Crystal & Space group & measured & Functional & Shear modulus G [GPa] & Tensile modulus [GPa] \\
\hline
Mo2N (dimolybdenum nitride) & I4_1/amd & Mo2N (fcc, Fm-3m): Young's modulus 401 GPa (film, nanoindentation) & GGA-PBEsol & 106 & 287 \\